At the r²SCAN level, Ca2Ni4RhGe3 (P-4m2) shows a bulk modulus of 115 GPa.
According to r²SCAN, Na4PuMo4O16 (sodium plutonium molybdenum oxide) (I41/a) has a bulk modulus of 47 GPa.
According to r²SCAN, Ag2ZnGeS4 (Pmn21) has a bulk modulus of 64 GPa.
According to r²SCAN, VCrMnGe (vanadium chromium manganese germanide) (F-43m) has a bulk modulus of 190 GPa.
According to r²SCAN, intermetallic Sc3PdPt2 (P-3m1) has a bulk modulus of 140 GPa.
At the r²SCAN level, NaBi(SeO4)2 (C2/m) shows a bulk modulus of 27 GPa.
At the r²SCAN level, intermetallic Mn11Pd21 (P4/mmm) shows a bulk modulus of 152 GPa.
At the r²SCAN level, ErAs (Fm-3m) shows a bulk modulus of 86 GPa.